First-principles data

CH2OH adsorbed on Ir(211) precovered with 1.8 CH2CHCH2 per nm², 1.09 nm² cell by RPBE//rev-vdW-DF2 (remark: the same calculation in rev-vdW-DF2 missed its lab check on clean surfaces; an adsorbed state may be short-lived) => ΔE_ads relative to the clean surface (positive = weaker adsorption) 0.29 eV
Al(CH3)3* on F-precovered Ru(0001), 11.8 F nm⁻², simulation cell of 1.02 nm² in the surface plane by rev-vdW-DF2 (remark: this method missed its lab check on clean surfaces; it may split as it lands; an adsorbed state may be short-lived; it binds differently on the clean surface) => ΔE_ads relative to the clean surface (positive = weaker adsorption) 0.16 eV